With scalar-relativistic r2SCAN, we obtain for a neutral Ar atom interacting with a neutral As atom in vacuum (lowest electronic state found, relative to the separated-atom limit) (remark: not checked against measurements) an energy relative to the separated atoms at R = 1.1 Å of 73.02 eV, an energy relative to the separated atoms at R = 1.2 Å of 48.70 eV, an energy relative to the separated atoms at R = 1.3 Å of 32.48 eV, an energy relative to the separated atoms at R = 1.4 Å of 21.79 eV, an energy relative to the separated atoms at R = 1.5 Å of 14.78 eV and an energy relative to the separated atoms at R = 1.6 Å of 10.18 eV.
Calculations on the reaction Si-N + H2O → Si-OH + H-N of one molecule with one Si-N bond in amorphous Si2N2O (at one 1.79 Å bond picked for a low transition state, with the attacked Si bonded to 4 N, and the leaving N to 3 Si at angles of 93° and 156° to the bond) with rev-vdW-DF2 on r2SCAN+rVV10 geometries (remark: not checked against measurements; a learned potential made the glass) yield a pre-reactive complex energy relative to the separated reactants (free molecule and empty glass) of -0.37 eV.
With ωB97X-V, we obtain for the transition state of the gas-phase ligand exchange WOF4 + Si2H6 → WH(O)F3 + SiH3SiH2F (singlet path) a forming Si–F bond length of 1.95 Å and a forming-bond Si-F Mayer BO of 0.47.
Calculations on the F interstitial (F(i)) in indium gallium zinc oxide (R3m) (ordered host, 1×10²⁰ defects per cm³ in charge state -1, at 300 K, within the RTA, excluding free-carrier scattering) with HSE06 (partly with r2SCAN force constants) + T-matrix and Boltzmann transport (remark: the same calculation in r2SCAN missed its lab check on dopants that give free carriers; the defect's scattering is probably a little low; the real, disordered material conducts heat much less well) yield a ν at 50% cumulative κL of 1.5 THz and a cutoff phonon mean free path for 50% accumulation of κ_lat of 220 nm.
With RPBE//r2SCAN+rVV10, we obtain for the ligand transfer F* + SiCl4 → Cl* + SiFCl3, which hands Cl to a top Hf atom (originally bonded to 5 F and 3 O) on fluorinated monoclinic HfO2(-111), with 18.3 F per nm² (1.31 nm² cell) (remark: not checked against measurements; the starting site has a lower form; the surface is metastable, as it has a lower form) an adsorption energy E_ads prior to reaction, with negative values for exothermic adsorption of 0.33 eV, an energy change from the separated reactants to the products as adsorbed, desorption not included of 1.31 eV and an E_rxn for the most stable form of the surface found, isolated reactants to isolated products of 0.10 eV.
With DFT-PBEsol, we obtain for C on Si's site in diamond cubic Si (Fd-3m) (neutral) an onsite force constant Φii of the carbon atom along any direction of 13.6 eV/Å².
Calculations on the elementary step SiBr3N(CH3)2* + * → N(CH3)2* + SiBr3* on Si-terminated NbSi2(10-12) with optB88-vdW//rev-vdW-DF2 (remark: the same calculation in rev-vdW-DF2 missed its lab check) yield an activation energy from the adsorbed reactant of 1.07 eV and a transition-state energy referenced to the vapour-phase reactant of 0.21 eV.
With r2SCAN on HSE06 geometries, we obtain for F on O's site next to a vacancy of O in monoclinic ZrO2 (P21/c) (charge 0, spin 1/2, on the O site with 4 Zr at a mean 2.21 Å and the O site with 3 Zr at a mean 2.09 Å, about C1 symmetry, nucleus: Zr with 7 O at 2.04 to 2.29 Å, 5.81 Å from the atom with the most spin) (remark: not checked against measurements) a quadrupole interaction constant eQV_zz/h for zirconium-91 of -23.7 MHz.
Calculations on a substrate-free layer, 0.69 nm thick, parallel to the (110) plane of AlPt (P213) (12 atomic layers thick, Al outermost and Al/Pt second on each side, 0.65 Å apart before relaxation, current in the [1-10] direction at 300 K) with PBEsol on rescaled r2SCAN geometries (remark: not checked against measurements) yield a width-normalised Sharvin conductance GSh/W of 4.98 G₀/nm, an area-specific ballistic conductance G_bal/A of 0.560 ×10¹⁵ S/m², a ballistic conductance per area normalized to the bulk value of 2.77 and a conductivity relative to bulk at the same constant relaxation time of 1.96.
Calculations on SiHF3* → SiF3* + H* on Ru/Si-terminated RuSi(110) with the CsCl structure with harmonic transition-state theory on RPBE//rev-vdW-DF2 (remark: a pose with a barely broken bond is lower; the path may rise further; it probably has a faster way to split; only an estimate, as no saddle converged; the reactant is unbound in this method, so this means little) yield a log10 of the forward rate constant in s⁻¹ at 200 °C of 12.6, a log10 of the forward rate constant in s⁻¹ at 300 °C of 12.5 and a log10 of the forward rate constant in s⁻¹ at 400 °C of 12.4.
Calculations on a single Cu-for-Ni substitution 0.5 Å under the mixed Ni–Si termination of NiSi(111) (b < a < c setting) with RPBE on rescaled rev-vdW-DF2 geometries (remark: the same calculation in rev-vdW-DF2 missed its lab check on pure metals) yield an E_f(Cu_Ni) vs. solid Cu and FM bulk Ni of 0.70 eV and a segregation energy E_seg with respect to the same type of site at a depth of 4.0 Å (negative if this site is favoured) of -0.52 eV.
Calculations on Mg on Sn's site in rutile SnO2 (P42/mnm) (charge 0, spin 1, about C2v symmetry, nucleus: Mg with 6 O at 2.01 to 2.22 Å, part of the defect, 2.22 Å from the atom with the most spin) with DD-PBE0 on HSE06 geometries (remark: the isotropic part lacks core polarization) yield a ²⁵Mg Fermi contact term a_iso of 1.45 MHz and an axial component b of the ²⁵Mg hyperfine tensor (A∥ = A_iso + 2b) of 0.12 MHz.
Calculations on the reaction I(g) → I(surface) on I adsorbed on clean Cu(100), coverage 11.8 nm⁻² (surface area of 1.01 nm² per cell) with RPBE//r2SCAN+rVV10 (remark: r2SCAN+rVV10 missed its lab check; a rebuilt layer, which a real surface needn't reach) yield an average ΔE of reaction over the coverage range from zero to the present coverage of -1.55 eV.
With PBEsol ΔSCF on HSE06 geometries, we obtain for a Hf atom (bonded to 6 O at 2.05 to 2.10 Å; 2.3 Å from the defect's centre; 4.2 Å into the orthorhombic Hf0.5Zr0.5O2 from the interface) at an O vacancy (charge +2; 3.0 Å into the orthorhombic Hf0.5Zr0.5O2 from the interface) in a stack of interface model of orthorhombic Hf0.5Zr0.5O2(100) on a-SiO2 (remark: atoms' shifts narrowly missed their lab check; one small model of the interface; the alloy is an ordered stand-in; the frozen core made Hf's shifts 21% too large in test molecules) a core-level Hf 4f binding-energy shift (relative to the mean line inside the orthorhombic Hf0.5Zr0.5O2 without the defect) of 0.23 eV, an initial-state part of the Hf 4f shift (relative to the mean line inside the orthorhombic Hf0.5Zr0.5O2 without the defect) of 0.22 eV and a total minus initial-state Hf 4f binding-energy shift, both referenced to the average inside orthorhombic Hf0.5Zr0.5O2 without the defect of 0.01 eV.
With ωB97M-V/SMD//B3LYP-D4, we obtain for the reaction of HF with the arsenic-doped oxide model cluster SiF3-OAs(OH)2 in water that breaks the Si–O bond (3 additional explicit water molecules, 1 M etchant, associative pathway, not the lowest path found) (remark: this method missed its lab check; a structure keeps a stray imaginary mode) a Gibbs energy of activation at 25 °C taken as the largest increase from the reactants or any preceding minimum of 43.1 kJ mol⁻¹.
Calculations on the gas-phase reaction SnF2 → SnF + F with r2SCAN-D4//PBE0-D3(BJ) (remark: spin-orbit coupling is treated only roughly) yield a ΔH_diss(298 K) of the bond of 509.6 kJ mol⁻¹.
Calculations on an isolated pair of neutral Sc and Ir atoms (lowest electronic state found, relative to the separate atoms) with scalar-relativistic Hartree-Fock (remark: not checked against measurements) yield an energy relative to the separated atoms at R = 0.7 Å of 675.1 eV, an energy relative to the separated atoms at R = 0.8 Å of 389.7 eV and an energy relative to the separated atoms at R = 0.9 Å of 230.4 eV.
Calculations on an O atom (neighbours Ga at 1.84 Å (which has 4 O), In at 2.07 Å (4 O), In at 2.26 Å (7 O); 2.46 Å from the defect) at an O vacancy (charge +1; the missing O was bonded to 1 In, 1 Ga and 1 Zn; nearest metals Zn at 1.8 Å, In at 1.9 Å, Ga at 2.4 Å, Zn at 3.0 Å and In at 3.3 Å) in a-InGaZnO (In:Ga:Zn = 2:1:2) with DFT (r2SCAN) (remark: a learned potential made the glass; this form is never the stable one in HSE06) yield a Ns↑ − Ns↓ in the atom's PAW sphere of 0.006 electrons and a p-orbital spin population in the atom's PAW sphere of 0.060 electrons.
Calculations on a C atom (in C9H24N3Zr; bonded to 3 H and C; one of 3 alike) of the adsorbed product of the step O-H* + Zr(NEtMe)4 → O-Zr(NEtMe)3* + HNEtMe on α-cristobalite SiO2(101) with 4.9 single silanols per nm² (coverage 0.61 per nm²) with HSE06 ΔSCF on r2SCAN+rVV10 geometries (remark: its lab check passed, but had no case like this; the product may have lower forms) yield a C 1s core ionization energy (relative to the vacuum level of the surface with no adsorbate, calibrated using one experimental peak) of 290.08 eV.
With DD-r2SCAN, we obtain for P replacing Al (P(Al)) in wurtzite aluminum nitride (P63mc) (energetically preferred configuration in each charge state) (remark: not checked against measurements) a transition level ε(2-/0) measured from the VBM of 5.28 eV, a pressure dependence of the (0/-2) level above EV, d(ET − EV)/dP of 25 meV/GPa and a d(EC − ET)/dp, 0/-2 level of 19 meV/GPa.
Calculations on a neutral Si atom interacting with a neutral W atom in vacuum (lowest electronic state found, relative to the separated-atom limit) with scalar-relativistic ωB97M-V (remark: not checked against measurements) yield an energy relative to the separated atoms at R = 0.25 Å of 9688.4 eV, an energy relative to the separated atoms at R = 0.3 Å of 6156.7 eV, an energy relative to the separated atoms at R = 0.35 Å of 4118.3 eV, an energy relative to the separated atoms at R = 0.4 Å of 2864.2 eV, an energy relative to the separated atoms at R = 0.45 Å of 2040.4 eV and an energy relative to the separated atoms at R = 0.5 Å of 1471.5 eV.
With PBEsol ΔSCF on r2SCAN+rVV10 geometries, we obtain for a C atom (in C7H14HfN3; bonded to 3 H and N; one of 2 alike) of the adsorbed product of the step N-Hf(C5H5)(NMe2)2* + N2H4 → N-Hf(C5H5)(NMe2)(NHNH2)* + HNMe2 (earlier: HfCp(NMe2)3 binds at N-H and loses NMe2 as HNMe2) on β-Si3N4(0001) with 6.0 NH2 and 6.0 NH per nm² (coverage 0.67 per nm²) (remark: its lab check passed, but had no case like this; the product may have lower forms) a C 1s core ionization energy (relative to the vacuum level of the surface with no adsorbate, calibrated using one experimental peak) of 289.59 eV.
With rev-vdW-DF2, we obtain for an ordered monolayer of the phosphonic acid C2H7O3P (R-PO(OH)2 → RPO3H* + ½ H2, R = ethyl) on clean TiN(100) (3.74 × 10¹⁴ molecules/cm², 1 per cell) a mean count of surface attachment bonds of 2 per molecule and an average O–Ti bond length (molecule–surface) of 2.08 Å.
With DFT (r2SCAN), we obtain for the 12 non-hydroxyl O atoms (those within 4 Å of the defect) at interstitial H (charge +1; as a hydroxyl; nearest metals Ga at 2.4 Å, Zn at 2.5 Å, Ga at 2.5 Å, Ga at 2.8 Å and In at 2.9 Å) in a-InGaZnO (In:Ga:Zn = 2:2:1) (remark: not checked against measurements; a learned potential made the glass; includes a lasting rearrangement of the glass; without the cell's charged background, about 0.2 eV higher per unit of positive charge) an average initial-state O 1s core-level binding energy shift relative to the same atoms in the defect-free structure of -0.10 eV.